First-principles data

[r²SCAN+U] Fe11O16 in Imma: density = 4.85 g/cm3, energy relative to competing phases = 58 meV atom⁻¹
[r2SCAN meta-GGA] O6SbYZr in P21/c, without spin polarization: V/N = 13 Å³ per atom